Computed values

gamma-InSe, 2D sheet, N = 3 layers by PBE+D3(BJ) -> IP 5.48 eV
matlockite-type BiOCl, 2D sheet, 1-layer slab by PBE+D3(BJ) -> IP 7.45 eV
ordered PbSe0.2Te0.8(11-20) slab (#166), d_slab = 4.5 Å by HSEsol -> IP 5.09 eV
Na2ThF6(10-10) slab (#189), d_slab = 20.7 Å by hybrid DFT (HSE06) -> IP 9.39 eV
ordered Sn0.5Ge0.25Si0.25(11-20) slab (#160), d_slab = 4.3 Å, hydrogen termination by r2SCAN+D3(BJ) -> IP 5.07 eV
SbP, 2D sheet, in-plane strain εxx = εyy = +4.5% by DFT (PBEsol) (remark: doubtful) -> IP 4.57 eV
ordered Si0.5Ge0.5O2(100) slab (#4), d_slab = 4.3 Å by DFT (PBEsol) -> IP 8.30 eV
zabuyelite (Li2CO3) (#15), (001) face, d_slab = 5.8 Å by RPBE -> IP 5.80 eV
BiSbTe3 (#160), 2D sheet, N = 3 layers by r2SCAN+D4 (remark: doubtful) -> IP 4.88 eV
emplectite (CuBiS2), (010) face, d_slab = 5.8 Å by DFT (PBEsol) -> IP 5.06 eV
alpha-PbO, 2D sheet, N = 3 layers by DFT (r2SCAN) -> IP 4.36 eV
GaP(110) slab, d_slab = 7.8 Å by HSE06@PBE -> IP 5.82 eV [experimental value: ionisation energy 5.98 eV (single crystal, (110) face, 1x1 surface)]